Computed values

Al0.9Si0.1O0.34N0.8 on top of GaN was studied in r2SCAN with hybrid band edges (remark: a learned potential made the glass), where its hole barrier equals -0.315 eV.
Within r2SCAN with HSE06 band edges, Ti3Ga deposited on Si(111) (remark: this method failed its lab check) is found to have an electron barrier of 0.41 eV and a hole barrier of 0.71 eV.